Computed values

compound, space group, system, theory, remark, result
Sr₂HfPbO₆, "P4/mmm, #123", -, PBEsol, -, direction-averaged optical dielectric constant 4.820
In₄PAs₂Sb, "Pmm2, #25", "neutral point defect V_Sb, 32 atoms per supercell", PBEsol, doubtful, total spin magnetic moment of the cell 0.918 μB
InGaN₂, "R3̄m, #166", "(010) surface, slab thickness = 6.4 Å", r²SCAN, -, surface energy 1.5 J/m^2
Hf₆AgBi₂, "P6̄2m, #189", -, PBE, -, a-axis lattice constant 7.864 angstrom; c-axis length 3.787 angstrom; density 13.07 g/cc; average nearest-neighbor distance 2.902 angstrom; average bond length from Ag to its 6 closest atoms 2.728 angstrom
MgHfO₃, "R3c, #161", -, PBE, -, formation energy from the elements -3.3 eV per atom
Hf₂Ti₂VN₅, "I4mm, #107", -, SevenNet-0 (machine-learned potential), -, incompressibility 273 GPa
TaZrSe₄, "C2/c, #15", "point defect Al_Zr, Al doping level: 25%", PBE+D3(BJ), -, a-axis lattice constant 12.04 angstrom; b 7.195 angstrom; c-axis length 6.189 angstrom; average bond length at the dopant site (6 nearest neighbors) 2.557 angstrom; change in average atomic volume -0.394 %
KF, Fm-3m, "(001) surface, 13.6 Å film", PBEsol, -, CBM depth below vacuum 0.8 eV
MgCu4Sn, F-43m, "neutral Mg-on-Sn antisite, 24-atom cell, from the pure elements", revTPSS, doubtful: it includes the strain energy of another functional's geometry, defect formation enthalpy ΔHf 0.5 eV
MgVSbO6, Cm, -, PBEsol, doubtful: the cell and its end members may not have kept one structure, ΔE_mix vs. C2/m MgV₂O₆ and C2/m MgSb₂O₆ 21.39 meV/atom
Ge3Si, P63mc, "Al substituting for Ge (next to 1 Ge and 3 Si), under -1.6% of biaxial strain in the (0001) plane, 16.7% Al", r²SCAN, doubtful, total spin magnetic moment of the cell 0.266 μB; largest atomic spin magnetic moment 0.054 μB
cuprite-type Ag₂O, -, "(111) surface, slab thickness = 11.1 Å", revTPSS, -, CBM depth below vacuum 4.5 eV